We ran r2SCAN on Cs2Rb2Br3I (No. 65) and found that its theoretical band gap is 4.52 eV. When Zn2Al (Cmmm) (on the lattice of Ag2Al) is calculated with optB86b-vdW, the theoretical band gap is 0.00 eV. We ran r2SCAN on TiCoAl (No. 107) (uniaxial [001] strain of -0.5%) and found that its theoretical band gap is 0.00 eV. When RbScS2 (R-3m) is calculated with LDA, the theoretical band gap is 1.44 eV. We ran HSE12+SOC on WCu4Al3 (No. 123) (remark: doubtful: it relaxed to a cell whose proportions differ from the given one's by over 8%) and found that its theoretical band gap is 0.00 eV. We ran LC-ωPBE on Ga2PBi (No. 115) (same cell size and shape as Ga2PSb) and found that its theoretical band gap is 4.49 eV. When RbNaBr2 (R-3m) is calculated with HSE06, the theoretical band gap is 5.22 eV. We ran HSE06 on InCdBiCl6 (No. 149) and found that its theoretical band gap is 4.05 eV. When TbSF (No. 129) is calculated with PBEsol+SOC, the theoretical band gap is 0.00 eV. When Ca4P2ClBr (P2/m) (on the lattice of Sr4P2ClBr) is calculated with DSH, the theoretical band gap is 3.06 eV. When β-TaNO (biaxial ε_∥ = +1.6%, (010) plane) is calculated with HSE06, the theoretical band gap is 3.07 eV. When unstrained TaNO (P21/c) is measured, the band gap is 2.5 eV. When VPd2Ag (No. 123) is calculated with LDA+SOC, the theoretical band gap is 0.00 eV.